Calculated properties

| crystal | symmetry | system | method | remark | result |
|---|---|---|---|---|---|
| DyPS4 | I41/acd | chlorine incorporated on the sulfur sublattice, 32g site at (0.09, 0.11, 0.0) | r2SCAN with HSE06 band edges | further charges may be stable | ZPL (h⁺ capture at q = -1) 1.81 eV; Franck-Condon shift d$_{FC}$ for capture of a hole by a center of charge -1 0.75 eV; average vibrational quantum for hole capture by a center of charge -1 29 meV; Huang–Rhys factor (lower bound) for hole capture in the -1 charge state 26.2; classical hole capture barrier (q = -1) 0.37 eV; luminescence band maximum for radiative capture of a hole by the defect with charge -1 1.06 eV |
| wurtzite GaN | P63mc | Ca on Ga's site next to Zn on Ga's site | hybrid DFT (HSE06) | shallow levels aren't counted | lowest stable charge state q$_{min}$ -2 e |
| Ca3SeS2 | P-3m1 | (10-10) surface, ending in Ca (out of CaS) over S (out of CaS) and CaSe | DFT (r2SCAN) | - | energy of occupied surface states above the valence band maximum 0.24 eV; depth of empty surface states below the conduction band minimum 0.63 eV; directionally averaged tensile surface stress -0.3 N/m |
| Ba$_2$Nb$_5$O$_9$ | P4/mmm | isolated Cu solute atom | DFT (r2SCAN) | it replaces Nb; with a chemical potential of -0.64 eV for the replaced atom | heat of solution ΔH$_{sol}$ from the pure element 2.06 eV |
| MgGa$_2$Se$_2$S$_2$ | R-3m | Se on the S site, under the most favorable growth conditions for the defect | r2SCAN+rVV10 with HSE06 band edges | - | charge-state +1 formation energy (E$_F$ at the VB maximum) -0.35 eV; charge-state 0 formation energy (E$_F$ at the VB maximum) 0.04 eV |
| K$_3$As (10-11) surface | P6$_3$/mmc | K-terminated, with 2 K beneath | r2SCAN+rVV10 | - | surface formation energy 0.32 J/m² |
| Mg$_4$Ni (100) surface | I4/m | Mg-terminated, with Mg beneath | DFT (r2SCAN) | - | change in distance of the outermost Mg atoms from the slab midplane on relaxation -0.03 Å |
| Zn2Sn2SbAs3 | C2 | (100) surface, ending in half a plane of SbAs over ZnSn, from the bulk band edges | hybrid DFT (HSE06) | - | electron affinity (EA) 4.47 eV |
| Tl3BiCl6 | P42/m | (101) surface, ending in half a plane of Tl over Cl and Tl | r2SCAN+rVV10 | - | change in distance of the outermost Tl atoms from the slab midplane on relaxation -0.11 Å |
| ordered Sr$_{0.25}$Ca$_{0.75}$Te (201) surface | Cmmm | SrCa$_3$Te$_4$-terminated, with SrCa$_3$Te$_4$ beneath | r2SCAN+rVV10 | - | directionally averaged tensile surface stress 0.7 N/m |
| Sr$_2$MgBiSb | Cmc2$_1$ | Bi on the Sb site, under the most favorable growth conditions for the defect | r2SCAN+rVV10 with HSE06 band edges | - | charge-state 0 formation energy (E$_F$ at the VB maximum) 0.08 eV |
| hexagonal YGaO$_3$ (11-20) surface | P6$_3$cm | O-terminated, with Ga$_3$O$_5$ beneath, from the bulk band edges | DFT (r2SCAN) | - | electron affinity (EA) 2.74 eV |